YInGe$_{2}$O$_{7}$ (C2, no. 5), +2% biaxial strain in the (001) plane, other dimensions held; DFT-PBEsol; lowest optical phonon at the zone centre (negative if imaginary) 95.13 cm⁻¹; mean electronic relative permittivity 3.813; long-wavelength refractive index (mean over directions) 1.953
CaYCuZn (F-43m, no. 216); WC; lowest optical phonon at the zone centre (negative if imaginary) 62.91 cm⁻¹
WHf$_{3}$Te$_{8}$ (P-6m2, no. 187); r²SCAN+rVV10; lowest optical phonon at the zone centre (negative if imaginary) 11.52 cm⁻¹
MgLu2GeO6 (R3); DFT-PBEsol; lowest optical phonon at the zone centre (negative if imaginary) 123.0 cm⁻¹; mean electronic relative permittivity 4.185; long-wavelength refractive index (mean over directions) 2.046; birefringence (extraordinary less ordinary index) -0.045
Zr$_{3}$PdAu$_{5}$Al$_{3}$ (Imm2, no. 44); PET-OMat-S (machine-learned potential); lowest optical phonon at the zone centre (negative if imaginary) 29.46 cm⁻¹
PbZn$_{3}$Se$_{4}$ (P-43m, no. 215); hybrid DFT (HSE06); lowest optical phonon at the zone centre (negative if imaginary) 45.98 cm⁻¹
CsRbNaAlH$_{6}$ (F-43m, no. 216), +0.5% biaxial strain in the (001) plane; DFT-PBEsol; lowest optical phonon at the zone centre (negative if imaginary) 84.26 cm⁻¹; mean electronic relative permittivity 3.705; long-wavelength refractive index (mean over directions) 1.925; birefringence (extraordinary less ordinary index) -0.003
famatinite InGa$_{3}$As$_{4}$; CHGNet 0.3.0 (machine-learned potential); lowest optical phonon at the zone centre (negative if imaginary) -27.93 cm⁻¹
MgCd$_{2}$Se$_{2}$Te (Imm2, no. 44); DFT (r2SCAN); lowest optical phonon at the zone centre (negative if imaginary) 43.48 cm⁻¹; mean lattice thermal conductivity at 300 K 5.172 W/(m K); mean lattice thermal conductivity at 300 K with a single isotope of each element 5.297 W/(m K)
WPd$_{3}$ (I4/mmm, no. 139), on the lattice of NbPd3; PET-OMat-S (machine-learned potential); lowest optical phonon at the zone centre (negative if imaginary) 92.05 cm⁻¹
gamma-InSe (R3m), +3% shear strain between [1-100] and [0001]; r²SCAN+D3(BJ); lowest optical phonon at the zone centre (negative if imaginary) 39.48 cm⁻¹
MgGaAsO (Pca2$_{1}$, no. 29); MACE-MPA-0 (machine-learned potential); lowest optical phonon at the zone centre (negative if imaginary) 65.16 cm⁻¹
Na$_{2}$Rh (Fm-3m, no. 225); hybrid DFT (HSE06) (remark: doubtful: the run may have ended in a false, metastable or unconverged electronic or spin state); lowest optical phonon at the zone centre (negative if imaginary) 118.7 cm⁻¹
Fe$_{8}$In (I4/mmm, no. 139); DFT (r2SCAN); lowest optical phonon at the zone centre (negative if imaginary) 81.13 cm⁻¹
MgNb$_{2}$Ti (P4/mmm, no. 123); DFT (r2SCAN); lowest optical phonon at the zone centre (negative if imaginary) 89.32 cm⁻¹
BaMg6In2 (P4/mmm); DFT-PBEsol; lowest optical phonon at the zone centre (negative if imaginary) 64.56 cm⁻¹